- Sr2Zn5Ga3 (space group P-4m2): DFT-r2SCAN d_NN(Zn–Ga) 2.55 Å, minimum Zn–Zn interatomic distance 2.55 Å, minimum Ga–Ga interatomic distance 2.61 Å, d_NN(Sr–Ga) 3.31 Å
- Mg3InSn2 (space group Cmmm): DFT-r2SCAN d_NN(Mg–Sn) 3.13 Å, d_NN(Mg–In) 3.17 Å
- C6H6BiCl4N3 (space group P-1): r2SCAN+rVV10 mean atoms-in-molecules (AIM) charge on Bi 1.72 e, mean atoms-in-molecules (AIM) charge on C 0.14 e, mean atoms-in-molecules (AIM) charge on N -0.51 e, mean atoms-in-molecules (AIM) charge on H 0.25 e, mean atoms-in-molecules (AIM) charge on Cl -0.64 e
- C26H22N4O2 (space group P-1): r2SCAN+rVV10 E_form -0.06 eV atom⁻¹
- AuZn2 (space group Pnma): DFT-r2SCAN Bader volume averaged over Au sites 20.9 Å³, Bader volume averaged over Zn sites 12.7 Å³
- Sc4AlC2S (space group P-6m2): DFT-r2SCAN ε_2 at 0.5 eV excluding the intraband (Drude) term 4.2, ε_2 at 0.75 eV excluding the intraband (Drude) term 17, ε_2 at 1 eV excluding the intraband (Drude) term 14, ε_2 at 1.25 eV excluding the intraband (Drude) term 13, ε_2 at 1.5 eV excluding the intraband (Drude) term 12, ε_2 at 2 eV excluding the intraband (Drude) term 11
- CsLu(SeO4)2 (space group P-3): DFT-r2SCAN atomic volume 18.7 Å³/atom
- Ca2PdSn8 (space group P4/mmm): DFT-r2SCAN ε_2 at 0.5 eV excluding the intraband (Drude) term 161, ε_2 at 0.75 eV excluding the intraband (Drude) term 119, ε_2 at 1 eV excluding the intraband (Drude) term 83, ε_2 at 1.25 eV excluding the intraband (Drude) term 62, ε_2 at 1.5 eV excluding the intraband (Drude) term 38, ε_2 at 2 eV excluding the intraband (Drude) term 22